When the beryllium zinc sulfide BeZn₂S₃ [Imm2, orthorhombic] is calculated with TM (remark: doubtful: the cell isn't fully relaxed), the cell volume per atom is 17 A^3/atom. We ran PBEsol on the Y-Zr-Ni-Al compound YZrNi₄Al₂ [P6̄m2, hexagonal] (at the lattice parameters of ScZrNi₄Al₂) and found that its calculated bandgap is 0.0 eV. When the Ti-Al compound TiAl₇ [P2/m, monoclinic] is calculated with PBEsol, the bulk modulus K is 94 GPa. We ran PET-MAD-S 1.6 (machine-learned potential) on the Mo-Pt compound MoPt [P6̄m2, hexagonal] (at the lattice parameters of MoRu) and found that its lowest zone-center optical phonon frequency (negative if imaginary) is 169.3 cm-1. When the Ta-Ru-Ir-Rh compound TaRuIrRh [Pmmm, orthorhombic] is calculated with PBEsol, the Voigt-Reuss-Hill Poisson ratio ν_VRH is 0.262, the polycrystalline longitudinal sound velocity is 5.796 km s⁻¹, the polycrystalline transverse sound velocity is 3.291 km s⁻¹ and the elastic Debye temperature θD is 447.9 K. We ran v2-sregTM on CdBe₂S₂Se [Imm2, orthorhombic] ([100] axis strained uniaxially by +1.6%) and found that its calculated bandgap is 2.1 eV. We ran PBEsol on the Sc-Ag-Al-In compound Sc₂Ag₂AlIn [Pm, monoclinic] (remark: doubtful: it relaxed to a cell whose proportions differ from the given one's by over 8%) and found that its electronic density of states near the Fermi level (within about 0.4 eV) is 0.688 states/eV per atom, its largest normal-mode wavenumber at the simulation cell's Brillouin-zone center is 274.7 cm-1 and its mixing energy relative to ScAgIn and ScAgAl in the P6̄m2 structure is 11.16 meV atom⁻¹. When SrTa₂S₅O [Cm, monoclinic] (+2% axial strain along [001] at fixed cross-section) is calculated with r2SCAN, the E_strain is 1.548 meV atom⁻¹ and the σ (uniaxial, tension positive) is 1.091 GPa. When the tin zinc selenide SnZnSe₂ [Cm, monoclinic] is calculated with WC, the cell volume per atom is 27 A^3/atom. When the zinc germanide ZnGe [C2/m, monoclinic] is calculated with optB86b-vdW (remark: doubtful: it includes the strain energy of another functional's geometry), the ΔHf is 0.2 eV/atom. We ran AM05 on Si₃Ge₂Sn [Imm2, orthorhombic] and found that its cell volume per atom is 23 A^3/atom. We ran PBEsol on CGe₂Si₂ [Imm2, orthorhombic] and found that its lowest zone-center optical phonon frequency (negative if imaginary) is 69.16 cm-1.